At the r2SCAN level, cubic LiBiHfTiO₆ (space group F4̄3m) (at a pressure of 3 GPa) shows an a of 7.877 Å, a ρ_calc of 7.316 g/cm^3, a ⟨dNN⟩ of 2.102 Å, a d_min(Hf–first shell) of 2.019 Å, a d_max from Hf to its first coordination shell of 2.019 Å and a volume strain εV of -1.516 %.